Calculated properties

Q: What does hybrid DFT (HSE06) give for a C–Li defect pair (C_N–Li_Al) in wurtzite AlN (P63mc, hexagonal) (charge -2, spin 1/2, about C3v symmetry, nucleus: Al with 4 N at 1.90 to 1.94 Å, 2.8 Å from the atom with the most spin) (remark: the isotropic part lacks core polarization)?
A: The isotropic ²⁷Al hyperfine coupling a is -8.45 MHz and the axial ²⁷Al hyperfine coupling b (A∥ = a + 2b) is 0.87 MHz.